Computed values

An O atom (bonded to 2 In and 1 Ga at 1.82 to 2.17 Å) in low-density a-InGaZnO4 (ρ = 4.75 g/cm³) (pristine, quenched model 5) was studied in LAK on r2SCAN geometries (remark: such values missed their lab check; a learned potential made the glass), where its oxygen-17 quadrupolar coupling C_Q equals 4.43 MHz.
Within DFT (r2SCAN), an H atom (neighbours In at 1.73 Å (which has 4 O), In at 2.20 Å (5 O); nearest O at 2.26 and 2.60 Å) at interstitial H (charge -1; as H on metal; nearest metals In at 1.7 Å, In at 2.2 Å, Zn at 2.3 Å, Zn at 3.4 Å and In at 3.5 Å) in amorphous In-Ga-Zn oxide (In:Ga:Zn = 10:1:1) (remark: such values missed their lab check, which had only other elements; a learned potential made the glass; usually not the lowest form at this charge; includes a lasting rearrangement of the glass) is found to have a C_Q (e²qQ/h) of ²H of 0.063 MHz and an EFG asymmetry parameter η of 0.17.
Within r2SCAN ΔSCF on r2SCAN+rVV10 geometries, a Cl atom (in Cl3Hf; bonded to Hf, and to Si of the surface; one of 2 alike) of reacted HfCl4 (split into Cl3Hf (on Co and Si) and Cl (on Co and Si)) on clean Si-Co-Si trilayer-terminated CoSi2(111) (0.91 nm⁻² coverage) (remark: its lab check passed, but had no case like this; other products may be lower) is found to have a Cl 2p3/2 BE (vs. EF, one-point calibration to experiment) of 198.77 eV.
Within harmonic transition-state theory on optB88-vdW//rev-vdW-DF2, the reaction Rh(EtCp)(chd)* → Rh(cyclo[CH2CHCHCHCHCH])(EtCp)* + H* on Rh(211) (chd: 1,3-cyclohexadiene) (remark: the same calculation in rev-vdW-DF2 missed its lab check on barriers; a bond is so stretched that an adsorbate may be little more than its pieces; further bonds break past the saddle) is found to have a log10 of the backward rate constant in site⁻¹ s⁻¹ at 300 °C and unit coverages of -5.5.
interstitial H near the interface of amorphous HfO2 on monolayer WSe2 (0.3 Å into the monolayer WSe2 from interface 1, bonded to 1 O at charge +1, bonded to 1 Hf at charge -1, Fermi level at the VBM of monolayer WSe2, against H2 molecules) was studied in r2SCAN+rVV10 (remark: one site in one model; not checked against measurements), where its E_f (q = 0) equals 1.66 eV.
Within r2SCAN-D4//ωB97X-D3(BJ), the gas-phase dissociation SiH3(CH2tBu) → SiH3 + CH2tBu (remark: not checked against measurements) is found to have a bond dissociation energy (BDE) at 0 K of 3.28 eV.
polar orthorhombic (Pca21) ZrO2 with Al on 6.25% of the cation sites and compensating vacancies on 1.56% of the O sites (unstressed, disorder represented by a single Zr30Al2O63 quasirandom cell) was studied in DFT (LDA) (remark: not checked against measurements), where its ε∞ (mean) equals 5.37.
An I atom (bonded to 3 Mo of the surface; one of 2 alike) of reacted SiH2I2 (split into Si (on Mo), 2 × H (on Mo) and 2 × I (on Mo)) on Mo(110) (clean surface) (0.89 nm⁻² coverage) was studied in r2SCAN ΔSCF on r2SCAN+rVV10 geometries (remark: not checked against measurements; other products may be lower), where its I 3d5/2 XPS chemical shift referenced to I bonded to Si in the free SiH2I2 molecule after addition of the adsorbate-free surface's work function equals -1.81 eV, its I 3d5/2 CLS in the initial-state approximation, relative to I bonded to Si in gas-phase SiH2I2, after addition of the adsorbate-free slab's work function equals 1.09 eV and its final-state contribution to the I 3d5/2 core-level shift relative to I bonded to Si in gas-phase SiH2I2, with the work function of the adsorbate-free surface added equals -2.90 eV.
the gas-phase reaction CH3Cl → CH3 + Cl was studied in a collision-limit estimate on CCSD(T)//PBE0-D3(BJ) (remark: not checked against measurements), where its log10 of the upper-bound first-order rate constant (s⁻¹) in the high-pressure limit at 200 °C equals -21.0, its log10 of the upper-bound first-order rate constant (s⁻¹) in the high-pressure limit at 300 °C equals -14.4 and its log10 of the upper-bound first-order rate constant (s⁻¹) in the high-pressure limit at 400 °C equals -9.8.
The removal of one surface atom as Ru(g) on Br/RuAl(110) with 1.0 Br atoms nm⁻² adsorbed on the originally clean surface (cell area 1.00 nm²) was studied in RPBE//r2SCAN+rVV10 (remark: not checked against measurements; an upper bound; r2SCAN+rVV10's magnetism here may be an artefact), where its energy cost of removal at the easiest site found, with any ligands abstracted from the surface equals 6.57 eV.
Within PBE0-D3(BJ), the gas-phase reaction Ir(thd)(C2H4)2 → Ir(thd)(C2H4) + C2H4 (thd: 2,2,6,6-tetramethyl-3,5-heptanedionato) is found to have a reactant Ir-C distance to the leaving group of 2.089 Å, a total Mayer-Wiberg bond order to the leaving ligand of 1.25, a q_Bader(LG), reactant (LG = leaving group) of -0.12 e and a De to unrelaxed fragments of 321 kJ mol⁻¹.
the gas-phase reaction SiH3(NCO) → SiH3 + NCO was studied in a collision-limit estimate on CCSD(T)//PBE0-D3(BJ) (remark: not checked against measurements), where its log10 of the upper-bound first-order rate constant (s⁻¹) in the high-pressure limit at 200 °C equals -35.2, its log10 of the upper-bound first-order rate constant (s⁻¹) in the high-pressure limit at 300 °C equals -25.9 and its log10 of the upper-bound first-order rate constant (s⁻¹) in the high-pressure limit at 400 °C equals -19.4.